First-principles data

Within SevenNet-0 (machine-learned potential), ZnMgO2 [Pm, no. 6] is found to have a formation energy of -2.07 eV/atom.
Within DFT-LDA, Cr2SeTe [P4mm, no. 99] is found to have a formation energy of -0.09 eV/atom.